formula; symmetry; theory; remark; energy of mixing ΔE_mix (reference states: MgZnSnSe4 and CaZnSnSe4, both in space group Aem2) [meV/atom]
Sn2Zn2MgCaSe8; No. 5; rSCAN; doubtful: it includes the strain energy of another functional's geometry; 19.09